LaOs2Ge2 (I4/mmm) / anisotropic Eliashberg theory in PBEsol / superconducting critical temperature T_c (anisotropic Migdal–Eliashberg) 0.1 K
AlBaSi (P6_3/mmc, no. 194) / anisotropic Eliashberg theory in PBEsol / superconducting critical temperature T_c (anisotropic Migdal–Eliashberg) 2.3 K
CaZr3P4 (R-3m) / anisotropic Eliashberg theory in PBEsol / superconducting critical temperature T_c (anisotropic Migdal–Eliashberg) 0.6 K
zirconium silicon sulfide (ZrSiS) (R-3m, no. 166) / anisotropic Eliashberg theory in PBEsol / superconducting critical temperature T_c (anisotropic Migdal–Eliashberg) 0.4 K
Bi3PbSc3Th (R3m, no. 160) / anisotropic Eliashberg theory in PBEsol / superconducting critical temperature T_c (anisotropic Migdal–Eliashberg) 0.0 K
LuLa3 (I4/mmm, no. 139) / anisotropic Eliashberg theory in PBEsol / superconducting critical temperature T_c (anisotropic Migdal–Eliashberg) 7.9 K
rock-salt TiC (Fm-3m) / anisotropic Eliashberg theory in PBEsol / superconducting critical temperature T_c (anisotropic Migdal–Eliashberg) 0.0 K; vs expt.: superconducting temperature 1.1 K (half of normal resistance lost)
Pb3In (R-3m, no. 166) / anisotropic Eliashberg theory in PBEsol / superconducting critical temperature T_c (anisotropic Migdal–Eliashberg) 4.7 K
YC4 (Cmcm) / anisotropic Eliashberg theory in PBEsol / superconducting critical temperature T_c (anisotropic Migdal–Eliashberg) 0.3 K
Au2NbTi3C2 (P3m1, no. 156) / anisotropic Eliashberg theory in PBEsol / superconducting critical temperature T_c (anisotropic Migdal–Eliashberg) 2.2 K
BaRa5 (Cmmm, no. 65) / anisotropic Eliashberg theory in PBEsol / superconducting critical temperature T_c (anisotropic Migdal–Eliashberg) 0.0 K
BiAuSr (P6_3mc, no. 186) / anisotropic Eliashberg theory in PBEsol / superconducting critical temperature T_c (anisotropic Migdal–Eliashberg) 0.0 K
Co2CeB2C (I4/mmm, no. 139) / anisotropic Eliashberg theory in PBEsol / superconducting critical temperature T_c (anisotropic Migdal–Eliashberg) 0.0 K
Ba2MgCd3 (R-3m) / anisotropic Eliashberg theory in PBEsol / superconducting critical temperature T_c (anisotropic Migdal–Eliashberg) 5.7 K
Zr3AlH (Pm-3m) / anisotropic Eliashberg theory in PBEsol / superconducting critical temperature T_c (anisotropic Migdal–Eliashberg) 2.2 K
Ag6PdNa (Fm-3m, no. 225) / anisotropic Eliashberg theory in PBEsol / superconducting critical temperature T_c (anisotropic Migdal–Eliashberg) 0.0 K